Calculated properties

- Ga3AuPd2Mg3 (P-62m), indium replacing magnesium (In_Mg), 1/9 substitution: PBEsol substitution energy 0.5 eV
- Sn3Ge2Si (I-4m2): PBEsol formation energy 0.1 eV per atom
- Ga2Mg2S2Se3 (P-3m1), free-standing 2D crystal, 2 monolayers: HISS ionization potential 5.7 eV
- NiRu2Sc3 (P4/mmm), neutral hydrogen interstitial (H_i), supercell of 24 atoms: r2SCAN density of states within about 0.4 eV of the Fermi level 0.427 states/eV per atom